When the reaction Ru(PhEt)(Et-chd·H)* + H2 → RuH(PhEt)(Et-chd·H)* + H* (with that H on an atom that held the fragment) on O-Ru(PhEt)(Et-chd·H)* on a-SiO₂ (4.1 OH per nm²), formed by reaction of Ru(PhEt)(Et-chd) with O-H* (1.45 nm² cell, gas at 10 Pa) is calculated with transition-state theory on optB88-vdW//r2SCAN+rVV10 (remark: not checked against measurements; a by-product's leaving isn't counted; a lower path may exist; a product has no bond to the surface, and might desorb; one patch of a glass that a learned potential made; other bonds change too; the precursor's own reaction is doubtful; the product can fall back, so it assumes a further step that takes 1 s; the saddle may be that of another motion; the slab has a lower form; with estimated vibrations), the log10 of the net rate per site in s⁻¹ at 150 °C, for this reaction in the absence of competing ones is -7.3, the log10 of the net rate per site in s⁻¹ at 250 °C, for this reaction in the absence of competing ones is -7.8, the log10 of the net rate per site in s⁻¹ at 350 °C, for this reaction in the absence of competing ones is -8.1 and the log10 of the net rate per site in s⁻¹ at 450 °C, for this reaction in the absence of competing ones is -8.4.